DFT results

Task: estimate the r²SCAN with HSE06's shift result for amorphous La-doped Nb₂O₅ (12 cation % La) (remark: a learned potential made the glass).
Answer: calculated Tauc band gap 4.16 eV

Q: What does r²SCAN with HSE06's shift give for amorphous Ge50As18Se32 (remark: a learned potential made the glass; this method failed a lab check: Tauc gap, between like materials)?
A: The calculated Tauc band gap is 0.618 eV.

Q: What does r²SCAN with HSE06's shift give for amorphous Si75Zr25 oxide (remark: a learned potential made the glass)?
A: The calculated Tauc band gap is 5.93 eV and the n(633 nm) is 1.601.

Q: What does r²SCAN with HSE06's shift give for amorphous germanium-sulfur (48 at.% Ge and 52 at.% S) (remark: a learned potential made the glass; this method failed a lab check: Tauc gap, between like materials)?
A: The calculated Tauc band gap is 1.02 eV.

Q: What does r²SCAN with HSE06's shift give for amorphous Hf₂₁.₉Y₁₂.₄Si₃.₄O₄₈.₆N₁₃.₇ (remark: a learned potential made the glass)?
A: The calculated Tauc band gap is 4.05 eV and the n(633 nm) is 2.157.

Q: What does r²SCAN with HSE06's shift give for amorphous Sb30As10Te42Se18 (remark: a learned potential made the glass; this method failed a lab check: Tauc gap, between like materials)?
A: The calculated Tauc band gap is 0.752 eV.

Q: What does r²SCAN with HSE06's shift give for amorphous Hf51Si28Ta21 oxide (remark: a learned potential made the glass)?
A: The calculated Tauc band gap is 5.20 eV and the n(633 nm) is 1.897.

Task: estimate the r²SCAN with HSE06's shift result for amorphous Si63Al37 oxynitride with 44% N (remark: a learned potential made the glass).
Answer: calculated Tauc band gap 5.16 eV and n(633 nm) 1.785

Q: What does r²SCAN with HSE06's shift give for amorphous Al0.63Zr0.3Ti0.07O1.685 (remark: a learned potential made the glass)?
A: The calculated Tauc band gap is 4.46 eV and the n(633 nm) is 1.921.

Q: What does r²SCAN with HSE06's shift give for amorphous Zr₁₉.₅La₉.₄Hf₄.₂Si₁.₇O₆₅.₁ (remark: a learned potential made the glass)?
A: The calculated Tauc band gap is 5.20 eV and the n(633 nm) is 2.092.

Q: What does r²SCAN with HSE06's shift give for amorphous germanium-arsenic-selenium (16 at.% Ge, 50 at.% As and 34 at.% Se) (remark: a learned potential made the glass; this method failed a lab check: Tauc gap, between like materials)?
A: The calculated Tauc band gap is 1.17 eV.

Q: What does r²SCAN with HSE06's shift give for amorphous La-doped ZrO₂ (20 cation % La) (remark: a learned potential made the glass)?
A: The calculated Tauc band gap is 5.23 eV and the n(633 nm) is 2.151.

Task: estimate the r²SCAN with HSE06's shift result for amorphous Si oxynitride with 20% N (remark: a learned potential made the glass).
Answer: calculated Tauc band gap 5.81 eV and n(633 nm) 1.591

Q: What does r²SCAN with HSE06's shift give for amorphous Al0.89Zr0.11OxNy (N/(N+O) = 0.2) (remark: a learned potential made the glass)?
A: The calculated Tauc band gap is 4.60 eV and the n(633 nm) is 1.840.

Task: estimate the r²SCAN with HSE06's shift result for amorphous Ge₁₃.₂Ti₈.₇Nb₈.₄Al₁.₉O₆₇.₇ (remark: a learned potential made the glass).
Answer: calculated Tauc band gap 4.52 eV and n(633 nm) 1.946

Task: estimate the r²SCAN with HSE06's shift result for amorphous Hf₂₀.₉Mg₁₈.₆O₆₀.₅ (remark: a learned potential made the glass).
Answer: calculated Tauc band gap 5.53 eV and n(633 nm) 1.943

Q: What does r²SCAN with HSE06's shift give for amorphous germanium-selenium (41 at.% Ge and 59 at.% Se) (remark: a learned potential made the glass; this method failed a lab check: Tauc gap, between like materials)?
A: The calculated Tauc band gap is 1.26 eV.

Q: What does r²SCAN with HSE06's shift give for amorphous Si14Te53Se33 (remark: a learned potential made the glass; this method failed a lab check: Tauc gap, between like materials)?
A: The calculated Tauc band gap is 0.883 eV.

Task: estimate the r²SCAN with HSE06's shift result for amorphous Ti60Ta40 oxide (remark: a learned potential made the glass).
Answer: calculated Tauc band gap 4.15 eV and n(633 nm) 2.260

Q: What does r²SCAN with HSE06's shift give for amorphous Nb₂₀.₄Hf₆.₈Ta₂.₄O₇₀.₅ (remark: a learned potential made the glass)?
A: The calculated Tauc band gap is 4.18 eV and the n(633 nm) is 2.115.

Task: estimate the r²SCAN with HSE06's shift result for amorphous Bi26Ge9Te65 oxide (remark: a learned potential made the glass).
Answer: calculated Tauc band gap 3.71 eV and n(633 nm) 2.217

Task: estimate the r²SCAN with HSE06's shift result for amorphous Si90Ba10 oxynitride with 55% N (remark: a learned potential made the glass).
Answer: calculated Tauc band gap 4.92 eV and n(633 nm) 1.815

Q: What does r²SCAN with HSE06's shift give for amorphous indium-tellurium-selenium-sulfur (12 at.% In, 71 at.% Te, 6 at.% Se and 11 at.% S) (remark: a learned potential made the glass; this method failed a lab check: Tauc gap, between like materials)?
A: The calculated Tauc band gap is 0.575 eV.

Task: estimate the r²SCAN with HSE06's shift result for amorphous Al₂₅.₆Hf₁₂O₆₂.₄ (remark: a learned potential made the glass).
Answer: calculated Tauc band gap 5.85 eV and n(633 nm) 1.842

Q: What does r²SCAN with HSE06's shift give for amorphous Al₂₆Ti₆Hf₅.₆O₆₂.₃ (remark: a learned potential made the glass)?
A: The calculated Tauc band gap is 4.51 eV and the n(633 nm) is 1.883.

Task: estimate the r²SCAN with HSE06's shift result for amorphous Si69Ca31 oxynitride with 32% N (remark: a learned potential made the glass).
Answer: calculated Tauc band gap 5.53 eV and n(633 nm) 1.746

Q: What does r²SCAN with HSE06's shift give for amorphous Ta60Hf22Sr18 oxide (remark: a learned potential made the glass)?
A: The calculated Tauc band gap is 4.83 eV and the n(633 nm) is 2.014.

Q: What does r²SCAN with HSE06's shift give for amorphous Hf₃₁.₁Al₅.₅O₄₉.₅N₁₄ (remark: a learned potential made the glass)?
A: The calculated Tauc band gap is 4.00 eV and the n(633 nm) is 2.210.

Q: What does r²SCAN with HSE06's shift give for amorphous Al59Ta32La9 oxide (remark: a learned potential made the glass)?
A: The calculated Tauc band gap is 5.08 eV and the n(633 nm) is 1.898.

Task: estimate the r²SCAN with HSE06's shift result for amorphous Si93Zr7 oxynitride with 62% N (remark: a learned potential made the glass).
Answer: calculated Tauc band gap 3.68 eV and n(633 nm) 1.901

Q: What does r²SCAN with HSE06's shift give for amorphous gallium-arsenic-selenium (14 at.% Ga, 48 at.% As and 38 at.% Se) (remark: a learned potential made the glass; this method failed a lab check: Tauc gap, between like materials)?
A: The calculated Tauc band gap is 1.15 eV.

Task: estimate the r²SCAN with HSE06's shift result for amorphous Ge46Si17Se27Te10 (remark: a learned potential made the glass; this method failed a lab check: Tauc gap, between like materials).
Answer: calculated Tauc band gap 0.840 eV